{"formula": "TiN(111) with a complete O monolayer at the would-be N positions and 1/3 ML of H bound to O", "case": "C atom (bonded to 3 H and C; one of 3 alike) of intact adsorbed GaEt3, adsorbed at an areal density of 1.08/nm²", "xc": "r2SCAN+rVV10", "remark": "an idealized termination", "bonded C–H distance [Å]": 1.09, "d(C–C) [Å]": 1.54, "vertical offset Δz from the highest non-H atom of the pre-adsorption surface [Å]": 2.9}